Simulation summary

LiYPo2(11-20) surface (No. 166), thickness t = 13.1 Å by HSE12 -> theoretical E_gap 1.9 eV
Rb2MoO2S2 (No. 15), vanadium atom occupying a Mo lattice site, substitution level 1/4 by HSE -> substitution energy E_sub -0.1 eV
MgNiO3(100) surface (No. 62), thickness t = 10.2 Å by HSEsol (remark: doubtful: this k-mesh is coarse for a metal) -> valence band maximum below the vacuum level 7.5 eV
Ti2VGe2 (No. 127) by HISS -> density of electronic states g(E) within roughly 0.2 eV on either side of the Fermi level 0.352 states/eV per atom
YSc6GaN8 (Pmm2), neutral Sc vacancy (site 5 of 6), 32-atom cell by r²SCAN -> mean radial displacement of the defect's first coordination shell (positive outward) 0.097 angstrom, maximum host-atom displacement Δr_max 0.567 angstrom
HgCd2(001) surface (No. 139), thickness t = 4.3 Å by r²SCAN -> average nearest-neighbor distance ⟨d_NN⟩ 3.188 angstrom, film thickness measured between the outermost atomic centers 3.169 angstrom, min. internuclear distance 3.169 angstrom
Sr2NiO3Cl (No. 129) by GGA-PBEsol -> formation energy per atom -2.1 eV/atom
AgCu3Ni2Sn2(11-20) surface (No. 166), thickness t = 4.3 Å by r²SCAN -> work function φ 4.5 eV
HfRhPtIn(100) surface (No. 119), thickness t = 6.3 Å by HSE (remark: doubtful: it includes the strain energy of another functional's geometry) -> E_surf 1.8 J/m²
Na2MnH6 (No. 225) by HSE -> magnetic moment per atom 0.3 μ_B/atom
Hf2PdZnGe2 (Pmc21), Au substituting for Zn, 1 in 4 by SOGGA -> density of electronic states g(E) within roughly 0.4 eV on either side of the Fermi level 0.467 states/eV per atom
Ga2BP3 (No. 156) by HSE -> average electron effective mass 0.36 mₑ